DFT results

formula & theory & result \\
\hline
P21/m ZrS3(001) on I-42d CuAlS2(110) & r²SCAN+rVV10 & work of separation 0.339 J/m²; shortest distance across 2.34 Å; interface dipole -0.860 eV \\
SrWO$_4$(001) [I4$_1$/a] grown on La$_2$Sn$_2$O$_7$(100) [Fd$\bar{3}$m] & r²SCAN+rVV10 & shortest distance across 2.40 Å \\
BaAu$_2$O$_4$(100) [I4$_1$/a]/GaN(10$\bar{1}$0) [P6$_3$mc] interface & r²SCAN+rVV10 with HSE06 band edges & valence offset (film less substrate) -0.197 eV; conduction offset (film less substrate) -0.391 eV \\
Nb$_3$Si$_2$(100) [P4/mbm] grown on Cu(110) [Fm$\bar{3}$m], coincidence cell 2 & r²SCAN+rVV10 & work of separation 3.65 J/m²; shortest distance across 2.37 Å; contact potential -1.09 eV \\
P213 ZrOS(100) on Cmce LaOS(201) & r²SCAN+rVV10 & work of separation 1.69 J/m²; shortest distance across 1.95 Å; interface dipole 0.558 eV \\
Pmc21 AlInN2(100) [wurtzite (11-20)] on Pn-3m Cu2O(111) & r²SCAN+rVV10 with HSE06 band edges & valence offset (film less substrate) -0.587 eV; conduction offset (film less substrate) -0.0243 eV \\
ZnSe(100) [F$\bar{4}$3m]/BaSrTi$_2$O$_6$(110) [I4mm] [perovskite (100)] interface, coincidence cell 2 & r²SCAN+rVV10 with HSE06 band edges & valence offset (film less substrate) 1.71 eV; conduction offset (film less substrate) 0.751 eV \\
FeSi-type ZrSb & r²SCAN & shear modulus 61 GPa; Young's modulus 155 GPa \\